Simulation summary

Within r²SCAN (VASP), Be_In at the (111) intrinsic stacking fault in cubic indium(III) antimonide (InSb) [F-43m, No. 216] (charge state -1) is found to have a Q_Bader(Be), site nearest the fault plane of 1.4 e, a closest beryllium–antimony contact at the position nearest the plane of the fault of 2.528 Å, an off-center displacement of Be at the site closest to the fault plane of 0.01 Å, a Q_Bader(Be), far from the fault of 1.4 e, a minimum Be–Sb distance far from the fault plane of 2.526 Å and a Be off-site displacement (far from the fault plane) of 0.01 Å. Within r²SCAN, Be substituting for Rh at the unstable stacking fault for 1/6[11-2] slip on (111) in cubic rhodium metal (Rh) [Fm-3m, No. 225] is found to have a Q_Bader(Be), site nearest the fault plane of 1.48 e, a d_min(Be–X) at the site nearest the fault plane, X = any neighboring atom of 2.593 Å, a Q_Bader(Be), far from the fault of 1.50 e, a nearest-neighbor distance of Be far from the fault of 2.642 Å and a defect relaxation volume away from the fault, in the bulk-like region of -3.7 Å³. Within r²SCAN (VASP), Be substituting for Ga at the (111) coherent twin boundary in cubic gallium(III) arsenide (GaAs) [F-43m, No. 216] (rotational twin, defect charge q = -1) is found to have a Q_Bader(Be), site nearest the fault plane of 1.5 e, a closest beryllium–arsenic contact at the position nearest the plane of the fault of 2.296 Å, an off-center displacement of Be at the site closest to the fault plane of 0.01 Å, a Q_Bader(Be), far from the fault of 1.5 e, a minimum Be–As distance far from the fault plane of 2.295 Å and a Be off-site displacement (far from the fault plane) of 0.01 Å. Within r²SCAN, beryllium on a zinc site at an I1-type (0001) stacking fault in hexagonal zinc(II) oxide (ZnO) [P6₃mc, No. 186] (charge state 0) is found to have a Q_Bader(Be), site nearest the fault plane of 1.77 e, a d_min(Be–X) at the site nearest the fault plane, X = any neighboring atom of 1.7 Å, a Q_Bader(Be), far from the fault of 1.77 e, a nearest-neighbor distance of Be far from the fault of 1.694 Å and a defect relaxation volume away from the fault, in the bulk-like region of -12.3 Å³. interstitial Be in amorphous Si₃N₄ (charge state 0, averaged over the lowest-energy site in each cell) was studied in r²SCAN (remark: a learned potential made the glass; the guest binds to a flaw of the glass in some cells), where its Be Bader charge equals 1.73 e and its net magnetic moment (spin) equals 0 μ_B. Cleavage fracture on a (0001) plane decorated with Be_Co substitutional defects in hexagonal cobalt (Co) [P6₃/mmc, No. 194] (beryllium sheet concentration 4.78/nm², equivalent to 1 in every 4 primitive planar cells, neutral supercell, split at an interlayer distance of 1.98 Å and then relaxed, Be on the exposed face) was studied in GGA-PBEsol, where its net Bader charge of beryllium equals 1.16 e, its minimum Be-Co distance equals 2.345 Å, its Be height above the topmost host atom equals -0.03 Å and its atomic magnetic moment of beryllium equals 0.13 μ_B. Ga-site Be at an IDB* on the (10-10) plane in hexagonal gallium(III) nitride (GaN) [P6₃mc, No. 186] (charge state -1) was studied in r²SCAN, where its Q_Bader(Be), site nearest the fault plane equals 1.73 e, its d_min(Be–X) at the site nearest the fault plane, X = any neighboring atom equals 1.81 Å, its Q_Bader(Be), far from the fault equals 1.74 e and its nearest-neighbor distance of Be far from the fault equals 1.829 Å. Within r²SCAN, Be_Ir at the (111) intrinsic stacking fault in cubic iridium (Ir) [Fm-3m, No. 225] is found to have a Q_Bader(Be), site nearest the fault plane of 1.63 e, a d_min(Be–X) at the site nearest the fault plane, X = any neighboring atom of 2.658 Å, a Q_Bader(Be), far from the fault of 1.63 e, a nearest-neighbor distance of Be far from the fault of 2.679 Å and a defect relaxation volume away from the fault, in the bulk-like region of -3.7 Å³. an extra Be atom in amorphous SiO2 (charge +2, mean over cells' lowest sites) was studied in r²SCAN (remark: a learned potential made the glass), where its Be Bader charge equals 1.77 e and its net magnetic moment (spin) equals 0 μ_B. Be substituting for Au at the unstable stacking fault for 1/6[11-2] slip on (111) in cubic gold (Au) [Fm-3m, No. 225] was studied in r²SCAN, where its Q_Bader(Be), site nearest the fault plane equals 1.57 e, its d_min(Be–X) at the site nearest the fault plane, X = any neighboring atom equals 2.474 Å, its Q_Bader(Be), far from the fault equals 1.56 e, its nearest-neighbor distance of Be far from the fault equals 2.417 Å and its defect relaxation volume away from the fault, in the bulk-like region equals -4.0 Å³. Al-site Be at an IDB* on the (10-10) plane in hexagonal aluminum nitride (AlN) [P6₃mc, No. 186] (charge state -1) was studied in r²SCAN, where its Q_Bader(Be), site nearest the fault plane equals 1.73 e, its d_min(Be–X) at the site nearest the fault plane, X = any neighboring atom equals 1.816 Å, its Q_Bader(Be), far from the fault equals 1.74 e and its nearest-neighbor distance of Be far from the fault equals 1.824 Å. Within r²SCAN, a vacancy of Be next to a vacancy of O in wurtzite BeO [P63mc] (charge -2) (remark: leaves out electrons in basins with no nucleus) is found to have a Be QTAIM charge (single atom, 1.9 Å from the defect centre, lower-valued of 2 site types there) of 1.35 e, a 2-atom average QTAIM charge for the higher-valued of 2 kinds of Be site 1.9 Å from the defect centre of 1.52 e, a mean Bader charge per atom for 3 O atoms lying 2.2 Å from the defect center of -1.69 e, a mean Bader charge per atom for 6 Be atoms lying 2.8 Å from the defect center of 1.72 e, a mean Bader charge per atom for 3 Be atoms lying 3.3 Å from the defect center of 1.72 e and an atoms-in-molecules (AIM) charge of one beryllium atom 3.5 Å from the defect's center of 1.72 e.